DFT results

Ga2Ir5Hf in I4/mmm | r²SCAN | shear modulus μ 141 GPa | Young's modulus E 361 GPa
In3Ni in P-3m1 | r²SCAN | shear modulus μ 33 GPa | Young's modulus E 85 GPa
Ir3O8 in R-3 | r²SCAN | shear modulus μ 116 GPa | Young's modulus E 275 GPa
IrRh5Se8 in P2/m | r²SCAN | shear modulus μ 61 GPa | Young's modulus E 160 GPa
LuTi2N2 in Immm | r²SCAN | shear modulus μ 129 GPa | Young's modulus E 310 GPa
BeCdTe2 in P-4m2 | r²SCAN | shear modulus μ 22 GPa | Young's modulus E 58 GPa
KZr2SbTe2 in P-3m1 | r²SCAN+rVV10 | shear modulus μ 27 GPa | Young's modulus E 69 GPa
Al4ZnNb10 in P2/m | r²SCAN | shear modulus μ 80 GPa | Young's modulus E 207 GPa